Q: What does vdW-DF give for a film with its surfaces parallel to the (0001) planes of MgAg3Zn3 (film thickness ~9 Å, plane indexed on the ordered lattice)?
A: The work function is 4.04 eV.

Task: estimate the HSE result for a film with its surfaces parallel to the (100) planes of Co3PtNi2 (thickness t ≈ 11 Å (ordered-cell indices), Pd substitution at the outermost Ni sites) (remark: doubtful: the cells may be in different spin or electronic states, so their differences needn't come from the stated change).
Answer: work function 4.33 eV

Task: estimate the GGA-PBEsol result for a (001) film of La3Pt2Cu4 (about 8 Å thick ({10-11} on the underlying hexagonal axes)).
Answer: work function 3.26 eV

Q: What does r2SCAN+D3(BJ)-ATM give for the (0 0 1) face of MgGaAs (space group C2, No. 5) (7.5 Å thick film)?
A: The work function is 3.21 eV.

Q: What does optB88-vdW give for a film with its surfaces parallel to the (110) planes of CaSc4Pd5 (film thickness ~9 Å, plane indexed on the ordered lattice)?
A: The work function is 3.51 eV.

Q: What does r2SCAN+rVV10 give for the (10-10) face of WRu5 (space group P-62m, No. 189) (16.3 Å thick film)?
A: The work function is 4.54 eV.

Task: estimate the GGA-PBEsol result for the (11-20) face of Ta2RuNiSi2 (space group R3m, No. 160) (6.1 Å thick film).
Answer: work function 4.48 eV

Q: What does r2SCAN+rVV10 give for a 2D sheet of cobalt(II) telluride (CoTe) (space group P4/nmm, No. 129) (3 monolayers)?
A: The work function is 4.24 eV.

Q: What does r2SCAN+SOC give for the (0 1 0) face of Pt4Pd3 (space group Immm, No. 71) (3.9 Å thick film)?
A: The work function is 5.41 eV.

Q: What does GGA-PBEsol give for the (010) surface of BaCaNi (space group P21/m) (10.4 Å film)?
A: The work function is 2.56 eV.

Task: estimate the GGA-PBEsol result for the (001) surface of Au2Al (space group I41/amd) (22.8 Å film).
Answer: work function 4.71 eV

Task: estimate the N12 result for a film with its surfaces parallel to the (10-10) planes of CaPtAl (thickness t ≈ 12 Å (ordered-cell indices), Zr substitution at the outermost Ca sites).
Answer: work function 3.31 eV

Q: What does r²SCAN give for the (1 0 0) face of RuNi4Al5 (space group C2/m, No. 12) (5.9 Å thick film)?
A: The work function is 4.35 eV.

Q: What does HSE give for a (0001) film of La2Pd6P (about 11 Å thick (on the ordered crystal's own axes), with Cu for the outermost Pd) (remark: doubtful: this k-mesh is coarse for a metal)?
A: The work function is 3.61 eV.

Q: What does HSE give for the (3 1 1) face of Y3Al (space group Pm-3m, No. 221) (8.5 Å thick film)?
A: The work function is 3.14 eV.

Q: What does optB88-vdW give for the (0 1 0) face of ScSbTe (space group Pnma, No. 62) (8.1 Å thick film)?
A: The work function is 4.60 eV.